First-principles data

Calculations on one impact of a neutral 25 eV He atom on pristine tungsten (100) surface (incident along the normal, on a line that passes 0.77 Å from W at the top and 1.23 Å from W 1.5 Å below the top, slab at 0 K) with r²SCAN molecular dynamics (remark: not checked against measurements; one trajectory, not a mean) yield a kinetic energy of the scattered He of 21.60 eV, a scattered He energy normalized to its incident energy of 86.4 %, a final polar angle of the scattered He atom relative to the surface normal of 37 deg and a lab-frame scattering angle of reflected He w.r.t. its incident direction of 143 deg.